First-principles data

Formula, Symmetry, System, Functional, Remark, Result
Al5Ta, "R-3c, No. 167", uniaxial [0001] strain of +1.5%, EAM (force field), doubtful: it relaxed to a cell whose proportions differ from the given one's by over 8%, strain energy 0.920 meV atom⁻¹; σ_uniaxial (tensile > 0) 1.170 GPa
trigonal ZrLi2F6, -, (0001) in-plane biaxial strain of +0.5%, GGA-PBEsol, -, strain energy 0.150 meV atom⁻¹; average in-plane stress (tensile positive) 0.453 GPa